When a (110) film of Ba2MgAu (about 8 Å thick (on the ordered crystal's own axes), with Ag for the outermost Au) is calculated with rev-vdW-DF2, the work function is 2.72 eV.
We ran SCAN+rVV10 on Zr2IrPtSi2(100) (#31) (7.8 Å film) and found that its work function is 4.56 eV.
When ordered Ge2.5Si1.5C(010) (#44) (5.4 Å film) is calculated with HISS, the work function is 4.84 eV.
We ran HSE on Ta8Sn(100) (#139) (4.9 Å film) (remark: doubtful) and found that its work function is 3.58 eV.
When the (11-20) surface of SrCa2Zn2Si2 (R-3m) (10.4 Å film) is calculated with GGA-PBEsol, the work function is 3.39 eV.
When Pd3AuBi6Sb2(0001) (#148) (11.9 Å film) is calculated with MS-B86bl, the work function is 4.04 eV.
When PdCu4(010) (#12) (5.5 Å film) is calculated with r²SCAN+rVV10 (remark: doubtful), the work function is 4.73 eV.
We ran GGA-PBEsol on the (110) surface of HfTiNbPd (P4mm) (4.6 Å film) and found that its work function is 4.09 eV.
We ran HSE on TaNb2W2Mo(010) (#65) (11.4 Å film) and found that its work function is 4.78 eV.
We ran r²SCAN on Sc3Zr2N4(10-11) (#166) (5.5 Å film) and found that its work function is 3.54 eV.
When RhNi2Te6(11-20) (#162) (13.4 Å film) is calculated with r²SCAN, the work function is 4.99 eV.
We ran HSE on Pd3Te2(0001) (#155) (5.3 Å film) and found that its work function is 4.73 eV.